DFT results

At8 Be1 Zn3 (space group C2, monoclinic) | optB86b-vdW | calculated E_gap: 2.11 eV
As2 Au1 Ba1 (space group Cmcm, orthorhombic) | DFT (r2SCAN) | calculated E_gap: 0.00 eV
N4 Sc2 Sn1 Zn1 (space group I-4, tetragonal), in the ZnAl2SnN4 lattice | SCAN0 | calculated E_gap: 4.80 eV
open-framework Si (Si24), +1.6% strain applied along the [010] axis | DFT (PBEsol) | calculated E_gap: 0.43 eV [measured: unstrained Si (orthorhombic o-Si24 (CAS zeolite type), Cmcm): band gap = 1.3 eV (quasidirect, approximate)]
Br6 Rb2 Zr1 (space group Fm-3m, cubic) | r2SCAN+D3(BJ) | calculated E_gap: 3.05 eV
2H-ScCuO2, [0001], [11-20] shear strain component = +2.25% | sX-LDA | calculated E_gap: 4.15 eV [measured: unstrained ScCuO2 (phase not stated): optical gap = 3.3 eV]
Hf1 P2 V3 (space group I4mm, tetragonal), under biaxial strain of +1.5% in the (110) plane, other dimensions fixed | hybrid DFT (HSE06) | calculated E_gap: 0.00 eV
CaAgCuSi2 (space group F222) | DFT (r2SCAN) | calculated E_gap: 0.00 eV
PtB (space group Cmcm), on the lattice of NiB | DFT (PBEsol) | calculated E_gap: 0.00 eV
Ca3 Cd1 Cl4 F4 (space group Pm, monoclinic) | HSE06+D3(BJ) | calculated E_gap: 5.70 eV
Ge1 Pb3 S4 (space group Amm2, orthorhombic) | hybrid DFT (HSE06) | calculated E_gap: 1.51 eV
Mg2NF (space group R-3m) | DD-r2SCANH | calculated E_gap: 2.99 eV
L12 TiIr3 (space group Pm-3m) | TPSS | calculated E_gap: 0.00 eV
Bi1 Ca1 Cd1 (space group I4/mmm, tetragonal) | HSE12+SOC | calculated E_gap: 0.00 eV
AuNO2F6 (space group P2/m), at 1.5 GPa | HSE06+D3(BJ) | calculated E_gap: 4.29 eV
Al1 P1 Si1 (space group P3m1, trigonal), under biaxial strain of -4.5% in the (0001) plane, other dimensions fixed | B3LYP | calculated E_gap: 1.98 eV